Simulation summary

Within a thermal average over PBEsol's bands (fitted to HSE06's, with spin-orbit coupling), cubic Cd3BeTe4 (space group P-43m) is found to have a hole conductivity effective mass (HSE06 bands) of 0.708 mₑ. Within a thermal average over PBEsol's bands (fitted to HSE06's, with spin-orbit coupling), Ag2Cu2TiS4 (space group I-42m) (carriers: both) is found to have a hole conductivity effective mass (HSE06 bands) of 0.863 mₑ. inverse spinel MgIn2S4 (space group Imma) (carriers: holes) was studied in a thermal average over PBEsol's bands (fitted to HSE06's, with spin-orbit coupling) (remark: not converged), where its hole conductivity effective mass (HSE06 bands) equals 1.664 mₑ. rhombohedral Cs3Ag3P2 (space group R-3m) was studied in a thermal average over PBEsol's bands (fitted to HSE06's, with spin-orbit coupling), where its hole conductivity effective mass (HSE06 bands) equals 1.459 mₑ. CuAu-ordered CuAlS2 (carriers: holes) was studied in a thermal average over PBEsol's bands (fitted to HSE06's, with spin-orbit coupling), where its hole conductivity effective mass (HSE06 bands) equals 1.118 mₑ. tetragonal BaO2 (space group I4/mmm) (carriers: holes) was studied in a thermal average over PBEsol's bands (fitted to HSE06's, with spin-orbit coupling), where its hole conductivity effective mass (HSE06 bands) equals 2.958 mₑ. Within a thermal average over PBEsol's bands (fitted to HSE06's, with spin-orbit coupling), geikielite (MgTiO3) (space group R-3) is found to have a hole conductivity effective mass (HSE06 bands) of 3.911 mₑ. Within a thermal average over PBEsol's bands (fitted to HSE06's), SnS2 (space group P42/nmc) is found to have a hole conductivity effective mass (HSE06 bands) of 1.513 mₑ. Within a thermal average over PBEsol's bands (fitted to HSE06's, with spin-orbit coupling), hexagonal YAlCO (space group P63mc) is found to have a hole conductivity effective mass (HSE06 bands) of 0.966 mₑ. Within a thermal average over PBEsol's bands (fitted to HSE06's, with spin-orbit coupling), chalcopyrite ZnSiP2 (space group I-42d) is found to have a hole conductivity effective mass (HSE06 bands) of 0.503 mₑ. wurtzite BeSe was studied in a thermal average over PBEsol's bands (fitted to HSE06's, with spin-orbit coupling), where its hole conductivity effective mass (HSE06 bands) equals 0.605 mₑ. Within a thermal average over PBEsol's bands (fitted to HSE06's, with spin-orbit coupling), B1 MgS (carriers: holes) is found to have a hole conductivity effective mass (HSE06 bands) of 1.153 mₑ. triclinic BaSi7P10 (space group P1) was studied in a thermal average over PBEsol's bands (fitted to HSE06's, with spin-orbit coupling), where its hole conductivity effective mass (HSE06 bands) equals 1.273 mₑ. Within a thermal average over PBEsol's bands (fitted to HSE06's, with spin-orbit coupling), orthorhombic Ga2AlN3 (space group Imm2) (remark: not converged) is found to have a hole conductivity effective mass (HSE06 bands) of 1.444 mₑ. tetragonal AgZn2GaSe4 (space group I-42m) was studied in a thermal average over PBEsol's bands (fitted to HSE06's, with spin-orbit coupling), where its hole conductivity effective mass (HSE06 bands) equals 0.799 mₑ. Within a thermal average over PBEsol's bands (fitted to HSE06's, with spin-orbit coupling), zincblende MgSe (space group F-43m) is found to have a hole conductivity effective mass (HSE06 bands) of 1.373 mₑ.